Calculated properties

* a Ga vacancy near the interface of Al2SiO5 on GaN(0001), 4.1 Å into the GaN from interface 2, the N face, (000-1), of GaN against Al2SiO5, at a site bonded to 4 N: HSE06 (remark: one site in one model; this method missed its lab check) transition level above valence band of amorphous Al2SiO5 (-1/-2) 2.86 eV, transition level below conduction band of amorphous Al2SiO5 (-1/-2) 2.85 eV